{"formula": "ZnIn3AsSe4", "sg": "P1", "case": "P1 order with 39% unlike pairs", "xc": "GW (G0W0@r²SCAN)", "calculated band gap [eV]": 1.60}
{"formula": "InAlO3", "sg": "R3c", "case": "on the lattice of BiAlO3", "xc": "HSE06", "calculated band gap [eV]": 3.53}
{"formula": "Al2Ge2O7", "sg": "C2/c, #15", "xc": "PBEsol+D3", "calculated band gap [eV]": 3.51}
{"formula": "Ge3Sn8C", "sg": "P3m1, #156", "case": "-1.5% biaxial strain in the (0001) plane", "xc": "HSE06", "calculated band gap [eV]": 0.00}
{"formula": "Y2Ir2Co", "sg": "Immm", "case": "at 15 GPa", "xc": "TPSS", "calculated band gap [eV]": 0.00}
{"formula": "SrAg4", "sg": "I4/mmm", "case": "+1.6% biaxial strain in the (100) plane", "xc": "AM05", "calculated band gap [eV]": 0.00}
{"formula": "Ta2MoO8", "sg": "Cmm2", "xc": "HSE06@PBE", "calculated band gap [eV]": 2.95}
{"formula": "TiMnCo4Si2", "sg": "P4/nmm, #129", "xc": "PBEsol", "calculated band gap [eV]": 0.00}